half-Heusler MnPtSb, (110) facet, 8.8 Å film by BLYP -> electron work function 4.04 eV
PtAu (P-6m2, no. 187), (11-20) facet, 9.7 Å film by WC -> electron work function 5.25 eV
Ti4Al2CN (P-3m1), (10-10) surface, 5.2 Å film by DFT-PBEsol -> electron work function 4.26 eV
HfMoN2 (P-6m2, no. 187), (11-20) facet, 4.4 Å film by DFT-PBE -> electron work function 3.89 eV
Os2P2NCl (Pc, no. 7), (010) facet, 16.8 Å film by DFT-PBE -> electron work function 5.18 eV
Mg2Cu2SnSb (Pmn21, no. 31), (100) facet, 4.3 Å film by DFT-r2SCAN (remark: doubtful: the k-mesh, or the interpolation on it, may be too coarse) -> electron work function 4.22 eV
NbWSi4 (C2/m, no. 12), (100) facet, 4.0 Å film by DFT (LDA) -> electron work function 4.53 eV
PtCu5 (C2/m, no. 12), (100) facet, 15.7 Å film by DFT-PBEsol -> electron work function 4.65 eV
Cu2SeTe (Pmm2), sheet, 1 layer by revPBE+D3(BJ) (remark: doubtful) -> electron work function 4.99 eV
Ni3In2Bi2 (C2/m), (001) surface, 10.2 Å film by DFT-PBEsol -> electron work function 4.27 eV
AuCuSn2, (10-10) film, about 7 Å thick, with In for the outermost Sn by DFT-PBE -> electron work function 3.65 eV
NbS2 (P-3m1), sheet, 3 layers by rSCAN -> electron work function 5.57 eV
Ag4Te3 (R-3m, no. 166), (10-11) facet, 7.2 Å film by DFT-PBEsol -> electron work function 5.06 eV
Fe2P-type Pt2Ge, (10-10) facet, 5.9 Å film by DFT-PBE -> electron work function 4.97 eV
Hf3Ge2 (P4/mbm), (100) surface, 7.2 Å film by DFT-r2SCAN -> electron work function 3.94 eV
LiAuSn2 (P-3m1, no. 164), (10-10) facet, 7.5 Å film by rev-vdW-DF2 -> electron work function 3.65 eV
BaMoS3 (P63/mmc), (10-10) surface, 11.5 Å film by DFT-PBEsol -> electron work function 3.68 eV
MgAg2 (C2/m, no. 12), (110) facet, 11.9 Å film by DFT-PBE -> electron work function 3.78 eV
B2 AlPt (Pm-3m, no. 221), (110) facet, 10.8 Å film by DFT-PBEsol -> electron work function 4.82 eV
TaNbS4 (Cm), sheet, 2 layers by PW91 -> electron work function 6.18 eV
Co (Fd-3m, no. 227), (001) facet, 4.3 Å film by DFT-PBE -> electron work function 4.25 eV [measured: Co (P63/mmc): work function = 5 eV (approximate mid-value of reported values)]
Pd4Ni2Si3 (Amm2, no. 38), (010) facet, 10.6 Å film by DFT-r2SCAN -> electron work function 4.72 eV
NiIn2 (I4/mcm, no. 140), (101) facet, 8.4 Å film by DFT-r2SCAN -> electron work function 4.32 eV
ordered Sn1.5Ge1.5H, 2D form by DFT-r2SCAN -> electron work function 4.32 eV
TiP-type ZrAs (P63/mmc), (11-20) surface, 9.5 Å film by DFT-r2SCAN -> electron work function 3.89 eV
B2 CoAl (Pm-3m, no. 221), (110) facet, 6.0 Å film by DFT-PBE -> electron work function 4.81 eV
Fe3Co (Cmmm, no. 65), (010) facet, 5.9 Å film by DFT (LDA) -> electron work function 4.40 eV
pyrite IrS2, (001) facet, 5.7 Å film by DFT-PBE -> electron work function 5.00 eV
NbWCr2N2 (P4mm, no. 99), (110) facet, 8.5 Å film by DFT-PBE (remark: doubtful) -> electron work function 3.92 eV
MnFeP2Te6, 2D form by DFT (LDA) -> electron work function 4.76 eV
TaTiRu2 (P4/mmm, no. 123), (110) facet, 6.6 Å film by DFT-r2SCAN -> electron work function 4.65 eV
CoWP (Pnma, no. 62), (001) facet, 13.4 Å film by vdW-DF -> electron work function 4.14 eV